Compound, Space group, System, Functional, Remark, "Lowest principal value of the elastic dipole difference, saddle point minus orientation-averaged ground state (positive = expansive) [eV]", "ΔP2 (ΔP1 ≤ ΔP2 ≤ ΔP3), principal values of the saddle-point elastic dipole minus the orientation-averaged ground-state dipole, positive = expansive [eV]", "Maximum eigenvalue of the elastic dipole difference P_saddle − ⟨Pgs⟩, with ⟨ ⟩ the average over orientations (positive = expansive) [eV]"
β-Si3N4, P63/m, "S migration by the interstitial mechanism, path: the lowest for long-range travel along one line, charge -2", DFT (PBEsol), a rival form or path lies close; not checked against measurements, -2.5, -0.6, 2.5